FeRuIr2 in P4/mmm; DFT (r2SCAN); colour CIELAB (L*) 88; colour CIELAB (a*) -1; colour CIELAB (b*) 1; colour CIELAB (C*) 1
Ba4RhAuZn2 in P-6m2; r2SCAN+rVV10; colour CIELAB (L*) 76; colour CIELAB (a*) -1; colour CIELAB (b*) 0.00; colour CIELAB (C*) 1
Ti4Fe5Al in P4/mmm, no. 123; DFT (r2SCAN); colour CIELAB (L*) 81; colour CIELAB (a*) -1; colour CIELAB (b*) -1; colour CIELAB (C*) 1
NbW3Te6Se2 in Pmm2, no. 25; r2SCAN+rVV10; colour CIELAB (L*) 71; colour CIELAB (a*) -1; colour CIELAB (b*) 3; colour CIELAB (C*) 4
TaW2Mo3 in P4/mmm, no. 123; DFT (r2SCAN); colour CIELAB (L*) 78; colour CIELAB (a*) 3; colour CIELAB (b*) -1; colour CIELAB (C*) 4
CaPtAuSb2 in P21/m, no. 11; DFT (r2SCAN); colour CIELAB (L*) 73; colour CIELAB (a*) 0.00; colour CIELAB (b*) 0.00; colour CIELAB (C*) 1
L12 Sc3In; DFT (r2SCAN); colour CIELAB (L*) 78; colour CIELAB (a*) 4; colour CIELAB (b*) 16; colour CIELAB (C*) 17
Pd4Bi3 in I4/mmm, no. 139; DFT (r2SCAN); colour CIELAB (L*) 82; colour CIELAB (a*) 2; colour CIELAB (b*) 8; colour CIELAB (C*) 9
La4YMg in P4/mmm, no. 123; DFT (r2SCAN); colour CIELAB (L*) 84; colour CIELAB (a*) 0.00; colour CIELAB (b*) -1; colour CIELAB (C*) 1
MgZrPt2 in Fm-3m, no. 225; DFT (r2SCAN); colour CIELAB (L*) 69; colour CIELAB (a*) 10; colour CIELAB (b*) 3; colour CIELAB (C*) 11
Ta6NiAl2 in P-62m, no. 189; DFT (r2SCAN); colour CIELAB (L*) 79; colour CIELAB (a*) -1; colour CIELAB (b*) 2; colour CIELAB (C*) 3
Sr2AgAs2 in C2/m, no. 12; r2SCAN+rVV10; colour CIELAB (L*) 70; colour CIELAB (a*) -2; colour CIELAB (b*) 0.00; colour CIELAB (C*) 2
SrRuO3 in P63/mmc, no. 194; DFT (r2SCAN); colour CIELAB (L*) 47; colour CIELAB (a*) 6; colour CIELAB (b*) 3; colour CIELAB (C*) 7
La5RuIn2 in Pbam, no. 55; DFT (r2SCAN); colour CIELAB (L*) 79; colour CIELAB (a*) -1; colour CIELAB (b*) 2; colour CIELAB (C*) 2
Mn2NiAl in F-43m, no. 216; DFT (r2SCAN); colour CIELAB (L*) 72; colour CIELAB (a*) 1; colour CIELAB (b*) -3; colour CIELAB (C*) 3
SrPtAg in P21/c, no. 14; DFT (r2SCAN); colour CIELAB (L*) 72; colour CIELAB (a*) 0.00; colour CIELAB (b*) 2; colour CIELAB (C*) 2